{"compound": "NiCrSrP2", "space_group": "No. 119", "method": "PBEsol", "lattice constant a [Å]": 3.792, "c-axis lattice parameter [Å]": 11.58}
{"compound": "In4Sc4Y5", "space_group": "No. 87", "system": "(101)-oriented surface, 13.2 Å thick film", "method": "r2SCAN+D3(BJ)", "surface energy per unit area [J/m^2]": 1.5}
{"compound": "Cs2KHSe2O8", "space_group": "C2/m", "method": "HSE06", "volume [Å^3/atom]": 19}
{"compound": "Al2CaO4", "space_group": "No. 11", "method": "WC", "remark": "doubtful: it includes the strain energy of another functional's geometry", "heat of formation [eV/atom]": -3.1, "experimental value": "Al2CaO4 (P21/c): formation enthalpy -2327 kJ/mol (298 K)"}